Calculated properties

Within r²SCAN, orthorhombic Ca₃La₃Ni₄ (Amm2) is found to have a bulk modulus of 40 GPa. Mg3Ga8 (C2/m) was studied in r²SCAN, where its bulk modulus equals 58 GPa.